gas-phase reaction Al(dmap)Cl2 → Al(CH3NCH2CH(CH3)O)Cl2 + CH3, dmap: 1-dimethylamino-2-propoxide
functional: PBE0-D3(BJ)
remark: not checked against measurements
molar enthalpy of reaction at 298 K: 316.2 kJ mol⁻¹
ΔrS at 298 K, 1 bar: 193 J/(mol K)

the gas-phase dissociative ionization e⁻ + MoCpMe(CO) → MoMe(CO) + Cp⁺ + 2 e⁻
functional: PBE0-D3(BJ)//ωB97X-D3(BJ)
remark: not checked against measurements; a ground state's spin is unsure
E_th (thermochemical, 0 K): 12.07 eV

an isolated pair of neutral Zn and Cd atoms, lowest electronic state found, spin-unrestricted
functional: scalar-relativistic Hartree-Fock
remark: unlike r2SCAN's
N_α − N_β at R = 0.45 Å: 2
N_α − N_β at R = 1 Å: 4
N_α − N_β at R = 1.5 Å: 2
N_α − N_β at R = 1.6 Å: 2
N_α − N_β at R = 1.8 Å: 2

B2 CaPd, r²SCAN geometry
functional: PBEsol
Sharvin conductance per unit area through the (001) plane: 0.406 ×10¹⁵ S/m²
Sharvin conductance per unit area through the (110) plane: 0.456 ×10¹⁵ S/m²
Sharvin conductance per unit area through the (111) plane: 0.465 ×10¹⁵ S/m²

the aqueous conversion of [Sn(OH)4(H2O)2] (distorted octahedral, singlet) to [Sn(OH)4(H2O)] (trigonal bipyramidal, singlet), balanced by liquid water
functional: r2SCAN-D4/SMD//B3LYP-D4 with no outer waters
remark: not checked against measurements
Gibbs energy change under standard-state conditions at 25 °C: 8.9 kJ mol⁻¹

alpha-SnO (P4/nmm), interstitial Ta
functional: r2SCAN+rVV10
remark: this charge state isn't settled
net atomic charge of Ta from Bader analysis, defect charge state +1: 2.17 e

an isolated pair of neutral Ne and Br atoms, lowest electronic state found, classical scattering by the repulsive part of the potential, by centre-of-mass energy
functional: scalar-relativistic ωB97M-V
remark: not checked against measurements
momentum transfer cross-section σ_mt at a collision energy of 100 eV: 2.85 Å²
momentum transfer cross-section σ_mt at a collision energy of 300 eV: 1.70 Å²
momentum transfer cross-section σ_mt at a collision energy of 1000 eV: 0.829 Å²
momentum transfer cross-section σ_mt at a collision energy of 3000 eV: 0.374 Å²

β-Si3N4(0001) with 6.0 NH2 and 6.0 NH per nm², band of the Si-N stretch of NH2 bonded to Si (mixed with the motion of the slab's own bonds; one mode per cell) at the reacting site before the step N-H* + Si(nPr)Cl3 → N-Si(nPr)Cl2* + HCl, 1.5 nm² cell
functional: r2SCAN+rVV10
remark: such values missed their lab check in r2SCAN+rVV10
vibrational frequency in the harmonic approximation: 839 cm-1
harmonic frequency with H replaced by D: 798 cm-1